First-principles data

crystal & symmetry & case & theory & remark & result & experiment \\
\hline
titanium(III) oxychloride (TiOCl) & #59 & two-dimensional (2D) nanosheet, layer count 2 & r²SCAN+D3(BJ) & - & cleavage energy E$_{cl}$ 0.3 J m⁻² & - \\
Zr$_2$CN & #123 & neutral nitrogen vacancy, 32-atom host supercell, chemical potentials taken from the elemental phases & PBEsol & - & formation enthalpy 3.6 eV & - \\
WNi4 & I4/m & (110) surface, 8.0 Å film & vdW-DF & doubtful: it includes the strain energy of another functional's geometry & specific surface energy 2.6 J m⁻² & - \\
In$_3$P$_2$Sb & #119 & - & PBEsol & - & lattice parameter a 4.300 angstrom; unit-cell parameter c 18.20 angstrom; ρ$_{calc}$ 5.210 g/cc; average nearest-neighbor distance 2.603 angstrom; shortest interatomic distance 2.571 angstrom & - \\
boron arsenide (BAs) & #187 & two-dimensional (2D) nanosheet, 1-layer & HSE06@PBE & - & theoretical bandgap 1.2 eV & bulk BAs (F-43m): band gap 1.8 eV (approximate value) \\
(100)-oriented WRuO$_4$ surface & #65 & thickness t = 13.6 Å & r2SCAN & - & theoretical bandgap 0.0 eV & - \\
YPtSb & F-43m & As substituting for Sb, 1 in 8 & PBEsol & doubtful: it includes the strain energy of another functional's geometry & substitution energy E$_{sub}$ 0.4 eV & - \\
orthorhombic cadmium orthostannate & - & neutral native oxygen interstitial, 28-atom host supercell, chemical potentials taken from the elemental phases & PBEsol & - & formation enthalpy 1.6 eV & - \\